Task: estimate the r²SCAN+U result for tetragonal lanthanum nickel oxide La<sub>2</sub>NiO<sub>4</sub> (space group P4<sub>2</sub>/ncm).
Answer: nearest neighbours (Ni–O) 1.96 Å and nearest neighbours (La–O) 2.34 Å

Q: What does r²SCAN give for orthorhombic aluminum vanadium molybdenum oxide AlVMoO<sub>7</sub> (space group Pnma)?
A: The nearest neighbours (V–O) is 1.58 Å, the nearest neighbours (Mo–O) is 1.75 Å and the nearest neighbours (Al–O) is 1.84 Å.